Simulation summary

| compound | space group | case | functional | remark | base-10 logarithm of the solid solubility of hydrogen at 100 °C in atoms per matrix atom | base-10 logarithm of the solid solubility of hydrogen at 400 °C in atoms per matrix atom | base-10 logarithm of the solid solubility of hydrogen at 800 °C in atoms per matrix atom |
|---|---|---|---|---|---|---|---|
| cubic ruthenium monoaluminide | Pm-3m | hydrogen interstitial, P_H2 = 1 bar, solid solution only, compounds not considered | r²SCAN | not checked against measurements | -8.2 | -5.8 | -4.7 |
| hexagonal molybdenum monocarbide | P-6m2 | hydrogen interstitial, P_H2 = 1 bar, solid solution only, compounds not considered | PBEsol on rescaled r2SCAN geometries | not checked against measurements | -11.3 | -7.9 | -6.4 |
| hexagonal cobalt metal | P63/mmc | one hydrogen atom captured by a single vacancy, ferromagnetic, equilibrium vacancy concentration, p(H2) = 1 bar, assuming no compound formation | RPBE | not checked against measurements | -26.6 | -15.8 | -10.8 |
| cubic trinickel silicide | Pm-3m | hydrogen interstitial, P_H2 = 1 bar, solid solution only, compounds not considered | r²SCAN | not checked against measurements | -2.5 | -3.2 | -3.5 |